Within rev-vdW-DF2, CO$_2$(ads) → CO(ads) + O(ads) on Mo(110) at a C precoverage of 5.3 nm⁻² (A = 1.12 nm²) (remark: this method missed its lab check on clean surfaces' barriers; the surface itself rearranges; the layer rearranges into a lower form than its reference; the layer has a lower arrangement that the search missed) is found to have an activation energy of the reverse reaction from the separately adsorbed products of 1.83 eV.